First-principles data

At the r2SCAN+rVV10//rev-vdW-DF2 level, HfH(NH2)CpCl adsorbed on Hf/N-terminated HfN(100) (remark: the same calculation in rev-vdW-DF2 missed its lab check) shows a ΔEf (vs. Hf(s), CH4(g), HCl(g), NH3(g), H2(g)) of -0.96 eV. According to DFT-r2SCAN, Hf-on-Ga substitutional defect near the amorphous HfO2/amorphous InGaZnO4 heterointerface (2.2 Å into the amorphous InGaZnO4 from interface 1, at a site bonded to 5 O, Fermi level at the VBM of amorphous InGaZnO4, against hcp Hf and α-Ga) (remark: one site in one model; not checked against measurements) has a ΔEf, charge state +1 of -6.34 eV. At the rev-vdW-DF2 level, SiF2I adsorbed on the Si-terminated HfSi(210) surface (b < c < a) (remark: this method missed its lab check) shows a formation energy referenced to gas-phase HF, SiH4, HI and H2 of -4.85 eV. According to DFT-r2SCAN, interstitial O near the interface of amorphous Al2O3 on amorphous In3GaZn2O8 (2.3 Å into the amorphous Al2O3 from interface 1, bonded to 2 O at charge +2, bonded to 1 Al + 1 In + 1 Zn at charge -2, Fermi level at the VBM of amorphous In3GaZn2O8, against O2 molecules) (remark: one site in one model; not converged with the cell's size; its depth differs with its charge; not checked against measurements) has a ΔEf, charge state +2 of 1.35 eV. According to HISS, interstitial hydrogen near the interface between amorphous Al2O3 and the underlying amorphous Si3N4 (3.8 Å into the amorphous Si3N4 from interface 2, bonded to 1 N at charge +1, bonded to 1 Si at charge -1, Fermi level at the VBM of amorphous Si3N4, against H2 molecules) (remark: one site in one model; its rebonding leaves an atom further out short of a bond; the H stays a proton, with its electrons on the stack's own atoms; not checked against measurements) has a ΔEf, charge state 0 of 1.18 eV. According to DFT-r2SCAN, the As_Ga centre near the interface of HfO2-capped GaAs(110) (4.9 Å into the GaAs from interface 2, the lower (110) face of GaAs against HfO2, at a site bonded to 4 As, Fermi level at the VBM of GaAs, against grey As and α-Ga) (remark: one site in one model; not checked against measurements) has a ΔEf, charge state +2 of 1.96 eV, a ΔEf, charge state +1 of 1.96 eV, a ΔEf, charge state 0 of 2.35 eV, a ΔEf, charge state -1 of 3.66 eV and a ΔEf, charge state -2 of 4.38 eV. According to optB88-vdW//rev-vdW-DF2, boron adatom on boron-precovered molybdenum (110) (24.0 × 10¹⁴ preadsorbed atoms/cm²) (1.75 nm² cell) (remark: the same calculation in rev-vdW-DF2 missed its lab check on clean surfaces; the search may have missed a lower arrangement of the layer) has a formation energy relative to BH3(g) and H2(g) of -1.86 eV. According to r2SCAN+rVV10//rev-vdW-DF2, cyclo[CCCHCHCHCH] adsorbed on Si-terminated tetragonal WSi2(112) precovered with 14.5 Si per nm² (1.24 nm² cell) (remark: the same calculation in rev-vdW-DF2 missed its lab check on clean surfaces; the surface itself rearranges; an adsorbed state may be short-lived; the search may have missed a lower arrangement of the layer) has a formation energy relative to CH4(g) and H2(g) of 6.33 eV and an adsorption energy difference from the bare surface (positive if weaker) of -0.91 eV. According to DFT-r2SCAN, H interstitial near the Si(001) interface with Al2O3 (1.0 Å into the amorphous Al2O3 from interface 2, the lower (001) face of Si against Al2O3, bonded to 1 O at charge +1, bonded to 1 Si at charge -1, Fermi level at the VBM of Si, against H2 molecules) (remark: one site in one model; its depth differs with its charge; not checked against measurements) has a ΔEf, charge state -1 of 0.99 eV. At the DFT-r2SCAN level, N-on-O substitutional defect near the amorphous HfO2/amorphous InGa3Zn2O8 heterointerface (1.5 Å into the amorphous InGa3Zn2O8 from interface 1, at a site bonded to 2 Ga + 1 Hf, Fermi level at the VBM of amorphous InGa3Zn2O8, against N2 molecules and O2 molecules) (remark: one site in one model; not checked against measurements) shows a ΔEf, charge state 0 of 4.77 eV and a ΔEf, charge state -1 of 5.95 eV. At the DFT-HSE06 level, a Ge vacancy near the interface of SiO2 on Ge(001) (3.4 Å into the Ge from interface 1, at a site bonded to 4 Ge, Fermi level at the VBM of Ge, against Ge) (remark: one site in one model; not converged with the cell's size; not checked against measurements) shows a ΔEf, charge state +1 of 3.47 eV, a ΔEf, charge state -1 of 3.17 eV, a ΔEf, charge state -2 of 3.35 eV and a ΔEf, charge state -3 of 4.14 eV. According to RPBE//rev-vdW-DF2, Al(CH3CH(CH2)CH3)Cl bound to the mixed Al–Ru termination of RuAl(110) (remark: the same calculation in rev-vdW-DF2 missed its lab check) has a formation energy taking Al(s), CH4(g), HCl(g) and H2(g) as the reference states of 1.17 eV.